## InAlSb2 (space group R3m), Ge substituting for Sb (next to 3 Al and 1 In), 1 in 14
DFT-PBEsol results
remark: doubtful
substitution energy: 0.6 eV

## Cr2Se2Te (space group R3m, #160), two-dimensional crystal, 1-layer
rev-vdW-DF2 results
largest spin moment on one atom: 2.993 μB

## (11-20)-oriented TaWN2 surface (space group P3m1, #156), t_film = 7.6 Å
DFT-PBEsol results
remark: doubtful: the cells may differ in a second way, such as a distortion that only some of them made, so their differences needn't come from the stated change
density of states within about 0.2 eV of the Fermi level: 0.451 states/eV per atom

## ordered Hf0.5Ti0.5WO4 (space group Cmmm, #65)
DFT-PBEsol results
elastic Debye temperature: 516.5 K

## 3R-MoS2 (space group R3m, #160), two-dimensional crystal, 1-layer
DFT (LDA) results
remark: doubtful
hole mass (harmonic mean over directions): 2.956 m_e

## karrooite (MgTi2O5) (space group Cmcm), (001) surface, 10.1 Å film
hybrid DFT (HSE06) results
ionization energy: 7.2 eV

## CoFe (space group P3m1, #156), Ni_Co center (site 2 of 3), 8.33% Ni substitution
DFT-PBEsol results
lattice constant a: 2.457 Å
lattice constant c: 12.16 Å
mean distance from the doped site to its 12 nearest neighbours: 2.458 Å
change in volume per atom: 0.198 %

## KMgBi, slab cut parallel to the (100) plane, approximately 7 Å thick, indexed in the ordered unit cell, with In on the outermost K sites
DFT-PBEsol results
electron affinity: 4.4 eV